We ran HSE06 on Si on C's site near the interface of SiO2 on 4H-SiC(1-100) (0.2 Å into the amorphous SiO2 from interface 2, at a site bonded to 1 O + 3 Si, Fermi level at the VBM of 4H-SiC, against Si and graphite) (remark: one site in one model; not checked against measurements) and found that its E_f (q = +2) is -0.51 eV, its E_f (q = 0) is 0.19 eV, its E_f (q = -1) is 3.70 eV and its E_f (q = -2) is 7.57 eV.

We ran HSE06 on Al_In near the a-HfO2/a-In3GaZn2O8 interface (0.6 Å into the amorphous In3GaZn2O8 from interface 2, at a site bonded to 6 O, Fermi level at the VBM of amorphous In3GaZn2O8, against fcc Al and tetragonal In) (remark: one site in one model; a hybrid's energy for a metal is a doubtful reference; not checked against measurements) and found that its E_f (q = 0) is -3.25 eV.

We ran HSE06 on interstitial-type N defect near the boundary of a SiO2 layer on Si3N4 (1.3 Å into the amorphous Si3N4 from interface 1, bonded to 1 N + 1 Si at charge +1, bonded to 1 N + 2 Si at charge -1, Fermi level at the VBM of amorphous Si3N4, against N2 molecules) (remark: one site in one model; not checked against measurements) and found that its E_f (q = +1) is 1.81 eV, its E_f (q = 0) is 2.51 eV and its E_f (q = -1) is 5.20 eV.

We ran optB88-vdW//rev-vdW-DF2 on AlH(CH3) adsorbed on the Ni-precovered (22.4 nm⁻²), Al/Ni-terminated (110) surface of NiAl (periodic surface cell of 0.94 square nanometres) (remark: the same calculation in rev-vdW-DF2 missed its lab check on clean surfaces; an adsorbed state may be short-lived) and found that its ΔE_form with Al(s) and CH4(g) as reference states is -1.36 eV and its adsorption energy relative to that on the clean surface (positive = destabilized) is -0.82 eV.

We ran RPBE//rev-vdW-DF2 on COOH on Ru(10-15) + 1.2 chd/nm² precoverage (1.69 nm² cell, chd: 1,3-cyclohexadiene) (remark: the same calculation in rev-vdW-DF2 missed its lab check on clean surfaces) and found that its E_form (ref. H2O(g), CH4(g), H2(g)) is 1.57 eV.

When Cu adatom on Al-terminated θ-CuAl2(001) with 19.2 H per nm² preadsorbed (periodic surface cell of 1.46 square nanometres) is calculated with optB88-vdW//rev-vdW-DF2 (remark: the same calculation in rev-vdW-DF2 missed its lab check on clean surfaces), the formation energy referenced to solid Cu is -0.09 eV.

When an O vacancy defect near the interface of an amorphous Al2O3 film with a β-Ga2O3(-201) substrate (3.7 Å into the amorphous Al2O3 from interface 1, at a site bonded to 3 Al, Fermi level at the VBM of β-Ga2O3, against O2 molecules) is calculated with HSE06 (remark: one site in one model; not checked against measurements), the E_f (q = +1) is 2.63 eV and the E_f (q = 0) is 6.71 eV.

We ran HISS on a Si monovacancy near the interface between HfO2 and Si(001) (1.6 Å into the Si from interface 2, the lower (001) face of Si against HfO2, at a site bonded to 4 Si, Fermi level at the VBM of Si, against Si) (remark: one site in one model; a nearby site is lower; a lower state of another sort isn't counted; includes a wider rearrangement of the stack; not converged with the cell's size; not checked against measurements) and found that its E_f (q = 0) is 3.20 eV.

When OH(ads) on (Al,Rh)-terminated RhAl(110) with AlCl(ads) already present at 3.0 nm⁻² (periodic surface cell of 1.01 square nanometres) is calculated with r2SCAN+rVV10//rev-vdW-DF2 (remark: the same calculation in rev-vdW-DF2 missed its lab check on clean surfaces; the search may have missed a lower arrangement of the layer), the E_f (vs. H2O(g), H2(g)) is -0.86 eV and the adsorption energy relative to that on the clean surface (positive = destabilized) is -0.10 eV.

We ran HISS on a Si monovacancy near the interface between Si4O5N2 and Si(001) (4-fold Si-coordinated site in Si, 7.7 Å away from interface 1, EF = EV(Si), μ from elemental Si) (remark: one site in one model; a nearby site is lower; a lower state of another sort isn't counted; not checked against measurements) and found that its E_f (q = +1) is 4.08 eV.

When an O vacancy near the interface of amorphous Al2O3 on single-layer WSe2 (in a-Al2O3, 2.5 Å from interface 2, site bonded to 3 Al, EF at the monolayer WSe2 VBM, referenced to molecular O2) is calculated with HSE06+D3(BJ) (remark: one site in one model; not checked against measurements), the E_f (q = +1) is 6.28 eV and the E_f (q = 0) is 6.21 eV.

When N_Si near the SiO2/Si(001) interface (2.9 Å into the Si from interface 2, at a site bonded to 4 Si, Fermi level at the VBM of Si, against N2 molecules and Si) is calculated with HISS (remark: one site in one model; not checked against measurements), the E_f (q = +1) is 1.46 eV, the E_f (q = 0) is 1.69 eV and the E_f (q = -1) is 2.88 eV.

When a Ge monovacancy near the interface between HfO2 and Ge(001) (3.2 Å into the Ge from interface 1, upper (001) face of Ge against HfO2, site bonded to 4 Ge, EF at the Ge VBM, vs. Ge) is calculated with HISS (remark: one site in one model; includes a wider rearrangement of the stack; not converged with the cell's size; not checked against measurements), the E_f (q = -1) is 2.52 eV.

We ran RPBE//rev-vdW-DF2 on Hf(CH3O)(CH3) adsorbed on the Hf/N-terminated HfN(100) surface (remark: the same calculation in rev-vdW-DF2 missed its lab check) and found that its E_form using solid Hf and CH4, H2O and H2 gases as references is 0.99 eV.

We ran HSE06 on interstitial H defect near the a-SiO2/β-Ga2O3 interface with (010) orientation (1.6 Å into the amorphous SiO2 from interface 2, bonded to 1 O at charge +1, bonded to 1 Ga at charge -1, Fermi level at the VBM of β-Ga2O3, against H2 molecules) (remark: one site in one model; includes a wider rearrangement of the stack; its depth differs with its charge; not checked against measurements) and found that its E_f (q = -1) is 2.92 eV.

We ran r2SCAN+rVV10//rev-vdW-DF2 on Al(CH3)2ClI adsorbed on Al/Cu-terminated η2-CuAl(001) (axes b < c < a) (remark: the same calculation in rev-vdW-DF2 missed its lab check) and found that its ΔEf (vs. Al(s), CH4(g), HCl(g), HI(g), H2(g)) is -3.12 eV.

When an O vacancy near the interface of amorphous Y2O3 on amorphous SiO2 (3.7 Å into the amorphous Y2O3 from interface 1, at a site bonded to 3 Y, Fermi level at the VBM of amorphous Y2O3, against O2 molecules) is calculated with HSE06 (remark: one site in one model; a lower structure may be missing; not checked against measurements), the E_f (q = +2) is -1.53 eV.

When CHCHCCCHCHCC/Rh(100) is calculated with RPBE//rev-vdW-DF2 (remark: the same calculation in rev-vdW-DF2 missed its lab check), the E_f (vs. CH4(g), H2(g)) is 10.33 eV.

We ran rev-vdW-DF2 on SiH3SiH2(ads) on (Ni,Si)-terminated NiSi(111) with CH2CHCH2(ads) already present at 1.7 nm⁻² (periodic surface cell of 1.16 square nanometres) (remark: this method missed its lab check on clean surfaces) and found that its E_f (vs. SiH4(g), H2(g)) is -0.98 eV and its adsorption energy relative to that on the clean surface (positive = destabilized) is 0.01 eV.

When CHC(O)CCHC/Ir(100) is calculated with optB88-vdW//rev-vdW-DF2 (remark: the same calculation in rev-vdW-DF2 missed its lab check), the E_form (ref. CH4(g), H2O(g), H2(g)) is 5.06 eV.

We ran HISS on an As vacancy near the interface of pseudomorphic In0.5Al0.5As on In0.5Ga0.5As(001) (5.1 Å into the In0.5Al0.5As from interface 1, at a site bonded to 2 Al + 2 In, Fermi level at the VBM of In0.5Ga0.5As, against grey As) (remark: one site in one model; the defect moves or rebonds away from this site; not converged with the cell's size; not checked against measurements) and found that its E_f (q = -3) is 7.66 eV.

We ran optB88-vdW//rev-vdW-DF2 on SiH2I(ads) on (Co,Si)-terminated CoSi(100) with PF3(ads) already present at 4.3 nm⁻² (periodic surface cell of 1.17 square nanometres) (remark: the same calculation in rev-vdW-DF2 missed its lab check on clean surfaces) and found that its E_form (ref. SiH4(g), HI(g), H2(g)) is -1.61 eV and its adsorption energy relative to that on the clean surface (positive = destabilized) is 0.93 eV.

We ran r2SCAN+rVV10//rev-vdW-DF2 on SiH3SiH2SiH2 adsorbed on the O-precovered (12.9 nm⁻²), Si-terminated (112) surface of tetragonal WSi2 (periodic surface cell of 1.24 square nanometres) (remark: the same calculation in rev-vdW-DF2 missed its lab check on clean surfaces; the surface itself rearranges; may include a further rebuilding of the surface) and found that its E_f (vs. SiH4(g), H2(g)) is -0.44 eV and its adsorption energy relative to that on the clean surface (positive = destabilized) is 0.67 eV.

We ran HISS on an O vacancy near the interface of HfO2/SiO2 on Si(110) (0.1 Å into the amorphous HfO2 from interface 2, the first interface of SiO2 with HfO2, at a site bonded to 2 Hf + 1 Si, Fermi level at the VBM of Si, against O2 molecules) (remark: one site in one model; not checked against measurements) and found that its E_f (q = +1) is 5.60 eV and its E_f (q = 0) is 6.69 eV.